DFT results

DFT (PBEsol) run on orthorhombic Cs2MgZnAg2Se4 (C222, #21) finished: longitudinal sound velocity v_l (polycrystalline) = 2.551 km/s, isotropic aggregate V_S = 1.359 km/s, Debye temperature Θ_D from the average sound velocity = 148.0 K
BEEF-vdW run on monoclinic CsAlSe3 (Cc, #9) (remark: without LO-TO splitting) finished: highest phonon wavenumber at q = 0 (without LO–TO splitting) = 385 cm^-1
hybrid DFT (HSE06) run on triclinic CdGaAlSSe3 (P1, #1), -1% biaxial strain parallel to (001) (remark: without LO-TO splitting) finished: highest phonon wavenumber at q = 0 (without LO–TO splitting) = 421 cm^-1
DFT (PBEsol) run on Y2Au2S3O (Pm) finished: directionally averaged hole effective mass (harmonic mean) = 0.817 m₀, highest zone-center phonon frequency of the computed cell = 549.9 cm^-1
hybrid DFT (HSE06) run on monoclinic CsPdBr3 (C2/m, #12), (100) plane strained biaxially by +4.5%, remaining dimensions unchanged finished: calculated E_gap = 2.65 eV
DFT (LDA) run on CsHSe (Ama2) finished: average volume per atom = 28.7 Å³/atom
DFT (r2SCAN) run on CdZr2N (R3m) finished: phonon-limited basal-plane resistivity at 300 K = 27.06 μΩ cm, c-axis ρ_e-ph at 300 K = 46.91 μΩ cm, EPC constant λ = 0.387, electronic mean free path ℓ at 300 K = 5.780 nm
mBEEF run on tetragonal MgNi2Al (P4/mmm, #123), +1.5% [110] uniaxial strain finished: average volume per atom = 12.7 Å³/atom
WC run on trigonal RbNaZnF6 (P312, #149) (remark: doubtful: a missing or small moment may come from starting with too little spin, or none) finished: enthalpy of formation = -1.93 eV per atom
DFT (r2SCAN) run on rhombohedral NbB3 (R-3m, #166) finished: lowest zone-centre optic mode frequency (negative when imaginary) = 211.9 cm^-1
PBEsol+SOC run on Eu2O2Se (P-3m1), -1% uniaxial strain along [11-20] finished: near-Fermi-level density of states (DOS, window half-width ≈ 0.2 eV) = 1.796 states/eV per atom, highest spin magnetic moment among all atomic sites = 6.059 Bohr magnetons, largest absolute orbital contribution to an atom's magnetic moment = 0.950 Bohr magnetons
DFT (LDA) run on AlB2-type MgB2 (P6/mmm, #191), strained +3% in shear between [1-100] and [11-20] finished: near-Fermi-level density of states (DOS, window half-width ≈ 0.2 eV) = 0.234 states/eV per atom, average Fermi velocity = 8.337 10⁵ m/s